Simulation summary

According to r2SCAN+rVV10, the reaction OH* + BuPO3H2 → O2P(OH)Bu* + H2O (BuPO3H2 = butylphosphonic acid) on amorphous HfO2 with 6.7 OH per nm² (1.19 nm² cell) (remark: this method missed its lab check on barriers; a higher saddle may lie on the way; a lower path may exist; one patch of a glass that a learned potential made) has an activation barrier relative to the adsorbed state of 0.11 eV, a saddle-point energy relative to the isolated reactants of -2.09 eV and a greatest barrier out of a local minimum on the reaction path of 0.23 eV.

According to r2SCAN+rVV10, one Hf atom on free-standing monolayer 1H-WS2 with one W vacancy (where it lands) (remark: this method missed its lab check) has a vertical distance from the sheet midplane of 0.00 Å.

According to DFT-r2SCAN, Co_i in amorphous SiO2 (defect charge +3, energetically preferred site of each cell, arithmetic mean over cells) (remark: this method missed its lab check; a learned potential made the glass; charge or spin leaves the guest in some cells) has a nearest-neighbor distance of Co of 1.85 Å.

At the scalar-relativistic PBE0 level, a pair of neutral S and Ar atoms in vacuum (ΔE = E_pair − ΣE_atom, lowest electronic state identified) (remark: not checked against measurements) shows an interaction energy at a separation of 2.8 Å of 0.169 eV, an interaction energy at a separation of 3 Å of 0.074 eV and an interaction energy at a separation of 3.25 Å of 0.022 eV.

At the r2SCAN+rVV10 level, an N atom (in H8NSi3; bonded to 3 Si) of the adsorbed product of the step O-H* + SiH3(NSi2H6) → O-SiH2(NSi2H6)* + H2 on amorphous SiO2 with 4.1 OH per nm² (coverage 0.69 per nm²) (remark: one small patch, and a learned potential made the glass; the surface is metastable, as it has a lower form; the product may have lower forms) shows a shortest N–Si bond of 1.72 Å, a max. N-Si bond distance of 1.75 Å and a height above the topmost non-hydrogen atom of the adsorbate-free surface of -0.1 Å.

According to r2SCAN+rVV10, the reaction [C5H7O2]* + Zr(NMe2)4 → NMe2* + [C5H7O2]Zr(NMe2)3* (Zr(NMe2)4 = tetrakis(dimethylamido)zirconium) at a full inhibitor layer of acetylacetone (enol) (bound by Hacac → C5H7O2* + ½ H2; 3.4 per nm²), less one molecule per cell, on bare TiN(100) slab (A = 1.78 nm² per cell) (remark: not checked against measurements; other bonds change too) has a reaction energy to the adsorbed products, relative to the separated reactants of -0.50 eV.

According to detailed balance with unit sticking on r2SCAN+rVV10//rev-vdW-DF2, CH3CCH on the Mo/Si-terminated (110) surface of tetragonal MoSi2 (remark: the same calculation in rev-vdW-DF2 missed its lab check on binding energies) has a log10 k_des (s⁻¹) at 200 °C of -14.8, a log10 k_des (s⁻¹) at 300 °C of -9.1 and a log10 k_des (s⁻¹) at 400 °C of -5.1.

At the r2SCAN+rVV10 level, SiH2Cl2 adsorbed on the clean m-ZrO2(-111) surface (0.75 intact molecules per nm²) (remark: not checked against measurements; at best metastable, as a reacted form is lower in r2SCAN+rVV10) shows an adsorption energy, defined as E(adsorbate/surface) − E(surface) − E(free adsorbate) of -1.53 eV.

At the r2SCAN-D4//ωB97X-D3(BJ) level, the gas-phase DEA pathway from COCl2 to Cl plus a ClCO⁻ ion consisting of weakly bound subunits (remark: not checked against measurements) shows a thermochemical threshold at 0 K of 0.27 eV.

At the HSE06 on r2SCAN+rVV10 geometries level, polar Pca2₁ Hf0.5Zr0.5O2 containing Gd on 6.25% of cation sites together with compensating O-site vacancies on 1.56% of O sites ((111) thin film, in-plane biaxial strain -1%, one Hf15Zr15Gd2O63 quasirandom supercell, homogeneous ferroelectric switching along the polar/spacer layer-exchange path) (remark: 4f levels left out) shows a theoretical band gap (at the transition state) of 5.15 eV.

At the HSE06 on r2SCAN geometries level, an O atom (bonded to 1 In, 1 Ga and 1 Zn; 3.12 Å from the defect) at interstitial H (charge -1; as H on metal; nearest metals In at 1.9 Å, In at 2.3 Å, Ga at 3.2 Å, In at 3.2 Å and In at 3.3 Å) in low-density amorphous InGaZnO4 (5.53 g/cm³) (remark: such values missed their lab check; a learned potential made the glass; usually not the lowest form at this charge) shows a ¹⁷O QCC (C_Q) of 4.94 MHz.

At the HISS level, oxygen interstitial (O_i) in a-In-Ga-Zn-O with In:Ga:Zn = 3:1:1 (at a site where it rests at charge 0 as a peroxide ion, with O bonded to In at 2.23 Å, In at 2.26 Å, and O bonded to In at 2.08 Å, Ga at 2.14 Å, Fermi level at the conduction band minimum, against ½O2) (remark: a learned potential made the glass; not checked against measurements, and a related check on crystals missed; a single hole may be bound too weakly; one site in one model) shows a formation energy in charge state -1 of 0.38 eV.

According to DFT-r2SCAN, a fluorine-on-oxygen substitution in rutile (titanium dioxide) (net charge +1 e) (remark: such values missed their lab check) has an O 1s XPS binding energy shift from the pristine host (initial-state approximation, one atom 2.5 Å away from the defect center) of -0.05 eV, an initial-state E_B(defective) − E_B(pristine) for O 1s, averaged over 4 atoms 2.7 Å from the defect center of -0.01 eV, an initial-state E_B(defective) − E_B(pristine) for O 1s, averaged over 4 atoms 2.8 Å from the defect center of 0.00 eV, an initial-state E_B(defective) − E_B(pristine) for O 1s, averaged over 2 atoms 2.9 Å from the defect center of 0.01 eV, an initial-state E_B(defective) − E_B(pristine) for O 1s, averaged over 2 atoms 3.3 Å from the defect center of -0.08 eV and an initial-state E_B(defective) − E_B(pristine) for O 1s, averaged over 2 atoms 3.9 Å from the defect center of 0.23 eV.

According to r2SCAN+rVV10, the band of the bend of SiH bonded to four Si (2 modes per cell) at the reacting site after the step PH3(g) → PH2* + H* (at an adatom and the nearest rest atom (bare Si and bare Si)) on clean Si(111)-2×2 with adatoms (in-plane cell area of 1.5 nm²) (remark: the product may have lower forms) has an intensity-weighted ⟨ν̃_harm⟩ of 574 1/cm and a harmonic wavenumber after deuteration (H → D) of 421 1/cm.

According to PBEsol + defect scattering theory, carbon in an interstitial position in copper dialuminide [I4/mcm, tetragonal] (remark: not checked against measurements) has a direction-averaged residual resistivity per atomic percent in the dilute limit of 9.04 μΩ cm per at.%.

At the r2SCAN+rVV10 level, bis(tert-butylimido)bis(dimethylamido)molybdenum adsorbed on a full inhibitor layer of acetylacetone (enol) (bound by Hacac + OH* → C5H7O2* + H2O; 3.6 per nm²) on amorphous Al2O3 with 7.2 OH per nm² (1.11 nm² cell) (remark: crowded by its periodic images; one patch of a glass that a learned potential made; the slab has a lower form) shows a shortest H···H distance between the molecule and an inhibitor of 2.21 Å, a height of the precursor Mo atom above the topmost heavy atom of the undisturbed layer of 3.5 Å and a total Bader charge of the adsorbed molecule of 0.00 e.

According to r2SCAN+rVV10, freestanding BiOCl monolayer with one O vacancy (remark: one charge is never the lowest in HSE06 (negative U); such values missed their lab check) has a (2+/+) CTL above the VBM of 2.08 eV, a (2+/+) CTL below the CBM of 1.11 eV, an ε(+2/+1) vs. vacuum of -5.63 eV, a (+/0) CTL above the VBM of 1.87 eV, a (+/0) CTL below the CBM of 1.33 eV and an ε(+1/0) vs. vacuum of -5.84 eV.

At the DFT-r2SCAN level, diffusion of interstitial chlorine in titanium disilicide [Fddd, orthorhombic] (at rest Cl takes a site of Si and pushes that atom out, with a the shortest axis and c the longest, at the highest saddle for diffusion within the (010) plane, Cl next to 6 Si and 2 Ti, host Si displaced off the lattice sites) shows a lower vibrational energy ħω of Cl perpendicular to the migration path (host atoms fixed) of 30 meV and a higher vibrational energy ħω of Cl perpendicular to the migration path (host atoms fixed) of 45 meV.

According to DFT-PBEsol, the Si solute atom at the (0001) surface of ruthenium [P63/mmc, hexagonal] (stepped (01-19), unreconstructed, step type: A (close-packed, square microfacet), step sequence: alternating A/B, avg. terrace width: 10.5 Å, Si line density: 1 per 8.1 Å of step, Si adatom site: terrace hcp hollow) has a Δz above the unrelaxed top layer of the terrace of 1.65 Å and a nearest Si–Ru separation of 2.35 Å.

According to r2SCAN+rVV10//rev-vdW-DF2, the reaction SiH3* → SiH2* + H* on Ni(111) (remark: the same calculation in rev-vdW-DF2 missed its lab check) has a reaction barrier measured from the adsorbed reactant of 0.05 eV.

According to scalar-relativistic r2SCAN, an isolated pair of neutral Tl and Pb atoms (lowest electronic state found, positive if the Pb end is positive) has a dipole moment function μ(R) at R = 1 Å of -0.35 D, a dipole moment function μ(R) at R = 1.1 Å of 0.32 D, a dipole moment function μ(R) at R = 1.2 Å of 0.23 D, a dipole moment function μ(R) at R = 1.3 Å of 0.18 D, a dipole moment function μ(R) at R = 1.4 Å of 0.04 D and a dipole moment function μ(R) at R = 1.5 Å of -0.09 D.

According to r2SCAN + harmonic transition-state theory, an added nitrogen atom in amorphous Ta2N (without quantum tunnelling, averaged across cells) (remark: not checked against measurements; exchange with the host's own atoms wasn't searched, and may be easier; for H in metallic glasses such barriers are mostly above the measured ones; a learned potential made the glass; may be off by several orders of magnitude) has a log10 diff. coeff. (m²/s) at 25 °C of -42.7, a log10 diff. coeff. (m²/s) at 100 °C of -35.4 and a log10 diff. coeff. (m²/s) at 400 °C of -22.5.

At the r2SCAN+rVV10 level, polar Pca2₁ Hf0.5Zr0.5O2 containing Y on 6.25% of cation sites together with compensating O-site vacancies on 1.56% of O sites (0 GPa, Hf15Zr15Y2O63 quasirandom supercell, single configuration) shows a mean Y charge state from Bader partitioning, positive for electron loss of 2.24 e, a mean Hf charge state from Bader partitioning, positive for electron loss of 2.73 e, a mean Zr charge state from Bader partitioning, positive for electron loss of 2.69 e and a mean O charge state from Bader partitioning, positive for electron loss of -1.36 e.

At the r2SCAN+rVV10 level, one In atom on free-standing pristine monolayer 1H-MoS2 (at the transition state for passing through) shows an energy penalty for distorting the sheet of 8.01 eV.

At the DFT-r2SCAN level, Ge-doped InGaZnO4 (R3m, 25% of Zn sites substituted, 3.1×10²¹ cm⁻³) (crystal with Ga and Zn in separate layers, periodic array of neutral dopants, at the undoped r2SCAN lattice, site symmetry 3m) (remark: not checked against measurements) shows an average bond length around Ge of 1.829 Å, a minimum nearest-neighbour distance of Ge of 1.826 Å, a longest bond distance from Ge to its first coordination shell of 1.830 Å, an off-centre displacement of germanium of 0.01 Å and an average distance from the original host atom to its nearest neighbors before substitution of 1.987 Å.

At the scalar-relativistic r2SCAN level, a pair of neutral V and Tc atoms in vacuum (ΔE = E_pair − ΣE_atom, lowest electronic state identified) (remark: not checked against measurements) shows an interaction energy at a separation of 0.6 Å of 934.5 eV, an interaction energy at a separation of 0.7 Å of 523.7 eV and an interaction energy at a separation of 0.8 Å of 290.0 eV.

According to DFT-PBEsol, the oxygen–vacancy pair moving on the carbon sublattice in 4H-silicon carbide (path: the lowest for long-range travel within one plane, charge +2) (remark: a rival form or path lies close; not checked against measurements) has a lowest eigenvalue of the saddle-point elastic dipole tensor relative to the orientation-averaged ground state (positive for lattice expansion) of -19.7 eV, an intermediate principal component of the activation elastic dipole, saddle point minus orientation-averaged ground state (positive if it expands the crystal) of -4.1 eV and a maximum eigenvalue of the elastic dipole difference P_saddle − ⟨P_gs⟩, with ⟨ ⟩ the average over orientations (positive = expansive) of 29.1 eV.

According to RPBE//r2SCAN+rVV10, the reaction Cl* + H* → HCl(g) (recombinative desorption) at neighbouring atoms of two dimers in one row (Si-Cl and Si-H) on otherwise H-terminated Ge(001)-(2×1) with a top layer of Si (A = 2.56 nm² per surface cell) (remark: not checked against measurements; a state with two lone dangling bonds may have a lower, spin-polarized form) has an energy change of reaction, final state = separated products of 2.72 eV, a reaction energy to the adsorbed products, before desorption of 2.65 eV and a product desorption energy of 0.06 eV.

At the DFT-r2SCAN level, a free-standing 0.79 nm diameter [100] nanowire of Mo3Al [Pm-3n] (16 atoms per repeat, as Al4Mo12) (remark: magnetic here, unlike the bulk, perhaps spuriously; another spin state competes) shows a g(E_F), electronic density of states per atom at the Fermi level of 0.674 states/(eV atom).

According to DFT (LDA), rock-salt MgO with 1 Be for Mg in 16 formula units ((111) film at +2% biaxial strain, space group Cm, pseudocubic axes a ≤ b ≤ c, single domain at 0 K and fixed strain) (remark: the same calculation in r2SCAN+rVV10 missed its lab check; r2SCAN+rVV10 misses the rise in permittivity seen in real (Be,Mg)O films) has a mean zero-frequency dielectric permittivity ε(0) of 10.5, a zero-frequency dielectric constant for E ⊥ film plane of 10.3, a static dielectric constant ε_0 in the a direction of 10.3, a static dielectric tensor component ε_bb of 10.6 and an ε_c(0) of 10.6.

At the DFT-r2SCAN level, an O atom (of a hydroxyl; neighbours In at 2.08 Å (which has 5 O), In at 2.26 Å (6 O), In at 2.59 Å (5 O); H at 0.986 Å; 0.99 Å from the defect) at interstitial H (charge -1; as a hydroxyl; nearest metals In at 2.6 Å, In at 2.6 Å, In at 2.7 Å, Ga at 2.8 Å and In at 2.8 Å) in a-In–Ga–Zn–O with cation ratio In:Ga:Zn = 2:2:1 (remark: not checked against measurements; a learned potential made the glass; it may ionize in a larger cell; metals trap two of the electrons, and in HSE06 such forms are almost never as stable as charge +1; without the cell's charged background, about 0.2 eV higher per unit of positive charge; with the core hole its sign may differ) shows an initial-state ΔBE(O 1s) vs. the O mean in the defect-free film of 0.63 eV and an initial-state ΔBE(O 1s) vs. the same atom without the defect of 0.92 eV.

According to DD-RSH-CAM, tantalum in an interstitial position in YAG (YAG) (remark: a lower state may be missing; an unsure finite-size correction; this method missed its lab check on levels) has a ZPL energy for hole capture by the +4 charge state of 4.10 eV, a lattice relaxation energy for hole capture by the +4 charge state of 1.38 eV, a mean phonon energy E_ph for capture of a hole by the +4 charge state of 80 meV, a Huang–Rhys factor S (lower bound, hole capture, q = +4) of 17.3, a classical barrier height E_b for nonradiative h⁺ capture at q = +4 of 1.34 eV and a vertical emission energy for radiative hole capture by the +4 state of 2.72 eV.